First-principles data

- monoclinic GaCuNi (space group Cm, monoclinic): r²SCAN CIELAB lightness 74, CIELAB a* 7, CIELAB b* 1, metric chroma C*<sub>ab</sub> 7
- orthorhombic NiNb<sub>2</sub>Te<sub>5</sub> (space group Cmcm, orthorhombic): r2SCAN+rVV10 CIELAB lightness 73, CIELAB a* -4, CIELAB b* 11, metric chroma C*<sub>ab</sub> 11
- orthorhombic SnInCu<sub>2</sub> (space group Amm2, orthorhombic): r²SCAN CIELAB lightness 90, CIELAB a* -2, CIELAB b* 2, metric chroma C*<sub>ab</sub> 3
- tetragonal RhNiBaGe<sub>2</sub> (space group I-4m2, tetragonal): r²SCAN CIELAB lightness 72, CIELAB a* 9, CIELAB b* 5, metric chroma C*<sub>ab</sub> 10
- tetragonal Al<sub>2</sub>Cu<sub>2</sub>IrNiTi<sub>2</sub> (space group P-4m2, tetragonal): r²SCAN CIELAB lightness 75, CIELAB a* 4, CIELAB b* 4, metric chroma C*<sub>ab</sub> 6
- cubic AgFe<sub>3</sub>N (space group Pm-3m, cubic): r²SCAN CIELAB lightness 75, CIELAB a* 5, CIELAB b* 2, metric chroma C*<sub>ab</sub> 5
- cubic Zn<sub>3</sub>NiSr (space group Pm-3m, cubic): r²SCAN CIELAB lightness 73, CIELAB a* 0.00, CIELAB b* -13, metric chroma C*<sub>ab</sub> 13
- tetragonal Zn<sub>2</sub>AgLa<sub>2</sub> (space group P4/mbm, tetragonal): r²SCAN CIELAB lightness 85, CIELAB a* -2, CIELAB b* 4, metric chroma C*<sub>ab</sub> 5